dehydrated surface of amorphous SiO2 bearing strained, exposed Si centers and 1.4 free OH groups per square nanometer, reaction O-H* + Ru(tmm)(CO)3 → O-Ru(CO)3(tmm·H)* (Ru(tmm)(CO)3 = tricarbonyl(trimethylenemethane)ruthenium) at a full inhibitor layer of aniline (bound by aniline → C6H6N* + H*; 1.4 per nm²), less one molecule per cell,, 1.45 nm² cell | rev-vdW-DF2//r2SCAN+rVV10 (remark: not checked against measurements; one patch of a glass that a learned potential made; the slab has a lower form) | TS energy relative to separated reactants: 0.47 eV | barrier height measured from the adsorbed state: 1.03 eV | increase in TS energy caused by the inhibitor, relative to the uninhibited surface, each at its best site: 0.19 eV | reaction energy from the separated reactants to the adsorbed products: -0.77 eV